{"formula": "W6Mo", "sg": "I4/mmm", "case": "(100) surface, 4.7 Å film", "xc": "r2SCAN meta-GGA", "mean distance to the nearest neighbour [Å]": 2.576, "distance between the film's outermost nuclei [Å]": 3.079, "shortest distance between two atoms [Å]": 2.334}
{"formula": "corundum-type indium sesquioxide", "sg": "R-3c, #167", "case": "(11-20) surface, 11.0 Å thick film", "xc": "HISS", "remark": "doubtful: it includes the strain energy of another functional's geometry", "surface energy [J/m2]": 1.5}
{"formula": "trigonal Ti6CO2", "sg": "P-31m, #162", "case": "nitrogen-for-oxygen substitution (N_O), substituted fraction x = 1/6", "xc": "r2SCAN meta-GGA", "density of states within about 0.4 eV of the Fermi level [states/eV per atom]": 0.768}
{"formula": "orthorhombic CaNiGa2", "sg": "Cmcm, #63", "case": "(110) surface, 7.4 Å thick film", "xc": "HSE06 hybrid DFT", "work function [eV]": 4.0}
{"formula": "monoclinic LaPtGeSi", "sg": "P21/m, #11", "case": "(010) surface, 13.0 Å thick film", "xc": "r2SCAN meta-GGA", "surface energy [J/m2]": 1.2}
{"formula": "hexagonal PrNi5", "sg": "P6/mmm, #191", "xc": "GGA-PBEsol", "lattice constant a [Å]": 4.820, "lattice constant c [Å]": 3.921, "density [g/cm³]": 9.143, "mean distance to the nearest neighbour [Å]": 2.467, "mean distance from Pr to its 18 nearest neighbours [Å]": 2.999, "observed": "a = 4.957, c = 3.976 Å (CaCu5 type), density = 8.55 g/cm³ (CaCu5 type, X-ray density from lattice constants)"}
{"formula": "Al2B5N7", "sg": "R3m", "case": "C substituting for N (site 4 of 7), 3.57% C", "xc": "vdW-DF2", "remark": "doubtful", "net spin moment of the cell [μB]": 0.183, "largest spin moment on one atom [μB]": 0.020}
{"formula": "cubic Ba2FeBiO6", "sg": "Fm-3m, #225", "case": "(110) surface, 5.8 Å thick film", "xc": "HSE06 hybrid DFT", "remark": "not the ground state", "ionization energy [eV]": 6.4}
{"formula": "tetragonal In4SbSe3", "sg": "I4/mmm, #139", "case": "(100) surface, 8.8 Å thick film", "xc": "GGA-PBEsol", "surface energy [J/m2]": 0.4}
{"formula": "monoclinic InGa4P3NSb", "sg": "Cm, #8", "xc": "r2SCAN meta-GGA", "mean distance from P to its 4 nearest neighbours [Å]": 2.380, "mean distance from N to its 4 nearest neighbours [Å]": 2.105}
{"formula": "rhombohedral Y3N2", "sg": "R-3m, #166", "case": "(11-20) surface, 5.2 Å thick film", "xc": "HSE03", "calculated band gap [eV]": 0.0}
{"formula": "monoclinic ordered Hf1.75Ti0.25Ir", "sg": "Cm, #8", "case": "close dopant pair", "xc": "GGA-PBEsol", "density of states within about 0.4 eV of the Fermi level [states/eV per atom]": 0.718}
{"formula": "orthorhombic CsCuSe", "sg": "Cmcm, #63", "case": "(100) surface, 10.9 Å thick film", "xc": "DFT-LDA", "electron affinity [eV]": 1.7}
{"formula": "monoclinic ordered CuBS1.5Se0.5", "sg": "C2, #5", "case": "mercury-for-copper substitution (Hg_Cu), substituted fraction x = 1/8", "xc": "HSE06 hybrid DFT", "remark": "doubtful: it includes the strain energy of another functional's geometry", "substitution energy [eV]": 3.2}
{"formula": "monoclinic Ag2CdSnTeS2Se", "sg": "Cm, #8", "xc": "PET-OMat-S+D3(BJ) (machine-learned potential)", "transverse speed of sound in a polycrystal [km/s]": 1.486, "elastic Debye temperature [K]": 166.6}
{"formula": "rhombohedral strontium hexafluorogermanate (SrGeF6)", "sg": "R-3m, #166", "xc": "optB88-vdW", "shear modulus (Hill average) [GPa]": 26.77, "Young's modulus (Hill average) [GPa]": 71.00, "elastic constant C11 [GPa]": 94.41, "elastic constant C12 [GPa]": 57.16, "elastic constant C13 [GPa]": 38.01}
{"formula": "AlB2-type magnesium diboride", "sg": "P6/mmm, #191", "case": "bismuth-for-magnesium substitution (Bi_Mg), substituted fraction x = 1/8", "xc": "GGA-PBEsol", "density of states within about 0.4 eV of the Fermi level [states/eV per atom]": 0.217}
{"formula": "trigonal MnPt2O6", "sg": "P-31m, #162", "xc": "B3PW91", "net moment [μB/atom]": 0.3}
{"formula": "tetragonal Hf4ZnGa", "sg": "P4/mcc, #124", "case": "(101) surface, 8.1 Å thick film", "xc": "r2SCAN meta-GGA", "surface energy [J/m2]": 1.9}
{"formula": "monoclinic Sc8AgAu3Hg2Al2", "sg": "Cm, #8", "xc": "GGA-PBEsol", "energy of formation [eV/atom]": -0.6}
{"formula": "tetragonal YMn2Ge2", "sg": "I4/mmm, #139", "case": "(100) surface, 7.8 Å thick film", "xc": "BEEF-vdW", "density of states within about 0.2 eV of the Fermi level [states/eV per atom]": 0.606, "spin polarisation near the Fermi level [%]": -10.30, "largest spin moment on one atom [μB]": 2.926}
{"formula": "monoclinic Ru2Rh3Pt4", "sg": "C2/m, #12", "case": "(100) surface, 10.9 Å thick film", "xc": "optB88-vdW", "remark": "doubtful: it includes the strain energy of another functional's geometry", "surface energy [J/m2]": 2.9}
{"formula": "orthorhombic B8N3P4As", "sg": "Pmm2, #25", "case": "germanium-for-boron substitution (Ge_B) (site 1 of 6), substituted fraction x = 1/32", "xc": "AM05", "calculated gap between filled and empty levels [eV]": 0.000}
{"formula": "tetragonal Ti2Pt2Pd", "sg": "P4/mbm, #127", "case": "(100) surface, 3.6 Å thick film", "xc": "r2SCAN meta-GGA", "surface energy [J/m2]": 1.9}